compound; case; method; remark; result
Cl-adsorbed diamond(100) (θ = 15.8 Cl/nm², clean starting surface: 2×1, symmetric dimers); reaction Cl(g) → Cl(surface), simulation cell with a 1.01 nm² cross-section parallel to the surface; rev-vdW-DF2//r²SCAN+rVV10; "r2SCAN+rVV10 missed its lab check on metals; a rebuilt layer, which a real surface needn't reach; r2SCAN+rVV10's magnetism here may be an artefact"; average ΔE of reaction over the coverage range from zero to the present coverage -2.32 eV
initially unpassivated HfN(100) with fluorine adsorbed to an areal density of 2.5 atoms/nm²; reaction HF(g) → F(surface) + 1/2 H2(g), simulation cell with a 0.81 nm² cross-section parallel to the surface; r²SCAN+rVV10; not checked against measurements; average ΔE of reaction over the coverage range from zero to the present coverage -2.71 eV
tetragonal SrTiO3(001), SrO-ended, hydroxylated and restructured, bearing OH bridged between two Sr as well as lattice OH, with 1.7 OH nm⁻² replaced by Cl; reaction OH(surface) + 1/2 Cl2(g) → Cl(surface) + 1/2 O2(g) + 1/2 H2(g), simulation cell with a 1.21 nm² cross-section parallel to the surface; r²SCAN+rVV10; not checked against measurements; average ΔE of reaction over the coverage range from zero to the present coverage 0.44 eV
(110) surface of rutile SnO2, bare before adsorption, with 1.6 H per square nanometre; reaction H(g) → H(surface), simulation cell with a 1.29 nm² cross-section parallel to the surface; r²SCAN+rVV10; "not checked against measurements; electrons probably enter the slab's conduction band, so it's sensitive to the cell and method; sensitive to the slab's thickness"; average ΔE of reaction over the coverage range from zero to the present coverage -3.42 eV
Cl-covered Au(111) at a coverage of 1.1 Cl atoms/nm², starting from the clean surface; reaction Cl(g) → Cl(surface), simulation cell with a 0.87 nm² cross-section parallel to the surface; rev-vdW-DF2//r²SCAN+rVV10; r2SCAN+rVV10 missed its lab check; average ΔE of reaction over the coverage range from zero to the present coverage -2.46 eV
Ge(100)-(2×1) passivated with one H per dimer atom, in which 4.7 H/nm² have been swapped for Br; reaction H(surface) + 1/2 Br2(g) → Br(surface) + 1/2 H2(g), simulation cell with a 1.28 nm² cross-section parallel to the surface; rev-vdW-DF2//r²SCAN+rVV10; r2SCAN+rVV10 missed its lab check on metals; average ΔE of reaction over the coverage range from zero to the present coverage -1.29 eV
H-capped 4H-SiC(000-1) with 12.2 H per nm² swapped for F (one H on every top C before exchange); reaction H(surface) + HF(g) → F(surface) + H2(g), simulation cell with a 0.98 nm² cross-section parallel to the surface; rev-vdW-DF2//r²SCAN+rVV10; "r2SCAN+rVV10 missed its lab check on metals; a rebuilt layer, which a real surface needn't reach; on the hexagonally stacked one of this polytype's two terraces"; "average ΔE of reaction over the coverage range from zero to the present coverage -0.12 eV; average reaction energy from 9.2 per nm² to this coverage -1.12 eV"
Br-covered Ru(10-10) at a coverage of 4.4 Br atoms/nm², starting from the clean surface; reaction Br(g) → Br(surface), simulation cell with a 0.92 nm² cross-section parallel to the surface; RPBE//r²SCAN+rVV10; "r2SCAN+rVV10 missed its lab check; r2SCAN+rVV10's magnetism here may be an artefact"; average ΔE of reaction over the coverage range from zero to the present coverage -3.18 eV
Br-covered W(110) at a coverage of 1.2 Br atoms/nm², starting from the clean surface; reaction HBr(g) → Br(surface) + 1/2 H2(g), simulation cell with a 0.85 nm² cross-section parallel to the surface; rev-vdW-DF2//r²SCAN+rVV10; r2SCAN+rVV10 missed its lab check; average ΔE of reaction over the coverage range from zero to the present coverage -2.19 eV
Br-covered Mo(100) at a coverage of 15.2 Br atoms/nm², starting from the clean surface; reaction Br(g) → Br(surface), simulation cell with a 0.79 nm² cross-section parallel to the surface; r²SCAN+rVV10; "this method missed its lab check; a rebuilt layer, which a real surface needn't reach; r2SCAN+rVV10's magnetism here may be an artefact"; average ΔE of reaction over the coverage range from zero to the present coverage -3.13 eV
wurtzite-structure ZnO (10-10) facet taken from the bare state to a surface loading of 6.0 H atoms per nm²; reaction 1/2 H2(g) → H(surface), simulation cell with a 1.34 nm² cross-section parallel to the surface; r²SCAN+rVV10; not checked against measurements; "average ΔE of reaction over the coverage range from zero to the present coverage -0.34 eV; average reaction energy from 4.5 per nm² to this coverage -0.33 eV"
reconstructed fluorinated monoclinic HfO2(-111) surface bearing F, after adsorption of 1.5 HF/nm²; reaction HF(g) → HF(surface, split or whole), simulation cell with a 1.31 nm² cross-section parallel to the surface; HSE06//r²SCAN+rVV10; "not checked against measurements; a rebuilt layer, which a real surface needn't reach"; "average ΔE of reaction over the coverage range from zero to the present coverage -1.25 eV; average reaction energy from 0.8 per nm² to this coverage -1.61 eV"